DFT results

Cl6 Mn1 Mo1 [C2]; DFT (r2SCAN); formation energy per atom: -1.30 eV per atom
Ge4 Ta3 Yb2 [P2_1/c]; DFT (r2SCAN); formation energy per atom: -0.61 eV per atom
Cl3 Cs2 I1 Sr1 [P4/nmm]; r2SCAN+rVV10; formation energy per atom: -2.42 eV per atom
Co2 In1 Pd1 Se4 [P-42m]; DFT (r2SCAN); formation energy per atom: -0.34 eV per atom
La5 S8 Tl1 [I-4]; DFT (r2SCAN); formation energy per atom: -2.29 eV per atom
Rb2AgGaF6 [Fm-3m]; DFT (r2SCAN); formation energy per atom: -2.69 eV per atom
RbBSe3 [Cc]; DFT (PBE); formation energy per atom: -0.56 eV per atom
C1 Mn3 N1 [C2/m]; DFT (r2SCAN); formation energy per atom: -0.27 eV per atom
Rh2 Sb3 [P6_3/mmc]; DFT (PBE); formation energy per atom: -0.32 eV per atom
LaAuAs [P4/nmm]; DFT (r2SCAN); formation energy per atom: -0.96 eV per atom
Cd1 H3 I2 N1 [Cm]; optB86b-vdW; formation energy per atom: -0.46 eV per atom
F2 O1 Ti1 [R-3]; DFT (PBEsol); formation energy per atom: -3.28 eV per atom
B2 F7 K1 [P2_12_12_1]; DFT (r2SCAN); formation energy per atom: -3.14 eV per atom
Cr1 I3 Rb1 [C2/c]; r2SCAN+rVV10; formation energy per atom: -1.03 eV per atom
K2FeIO6 [Fm-3m]; hybrid DFT (HSE06); formation energy per atom: -1.07 eV per atom
Bi1 O2 Tl1 [I-4]; r2SCAN+rVV10; formation energy per atom: -1.11 eV per atom
KNiO2 [Cmcm]; DFT (r2SCAN); formation energy per atom: -1.33 eV per atom
Li3 Se4 Ti1 Tl1 [P-43m]; r2SCAN+rVV10; formation energy per atom: -1.16 eV per atom
In1 Ta3 [Pm-3n]; DFT (PBE); formation energy per atom: 0.14 eV per atom
Ba3 S2 [Fddd]; r2SCAN+rVV10; formation energy per atom: -1.89 eV per atom
CaNpF5 [Cc]; DFT (r2SCAN); formation energy per atom: -4.15 eV per atom
YPt4Al4 [P63/mmc]; DFT (r2SCAN); formation energy per atom: -1.15 eV per atom
La3Al2Ge2 [Immm]; DFT (PBE); formation energy per atom: -0.71 eV per atom
Lu2 Rh3 Sn1 [P6_3/mmc]; DFT (r2SCAN); formation energy per atom: -0.86 eV per atom
Al2 Cu1 Tc1 [Fm-3m]; DFT (r2SCAN); formation energy per atom: -0.30 eV per atom
Co2 Na1 O6 Sb1 [Fdd2], without spin polarization; r2SCAN+U; formation energy per atom: -1.38 eV per atom
Hg1 Se1 [Pnma]; r2SCAN+D4; formation energy per atom: -0.22 eV per atom; vs observed: Hg1 Se1 (α, F-43m): formation enthalpy -57 kJ/mol (298.15 K, third-law evaluation, uncertainty 20, torsion-effusion vapour pressure)
TlAuI2 [P42/m]; hybrid DFT (HSE06); formation energy per atom: -0.40 eV per atom
LiCoP3O9 [P21]; r2SCAN+U; formation energy per atom: -2.35 eV per atom
C2 Ta1 Ti1 [P4/mmm]; DFT (r2SCAN); formation energy per atom: -0.90 eV per atom
F5 Li1 W1 [P4/n]; r2SCAN+U; formation energy per atom: -2.85 eV per atom
B2 La1 O6 Sc1 [R-3]; DFT (r2SCAN); formation energy per atom: -3.30 eV per atom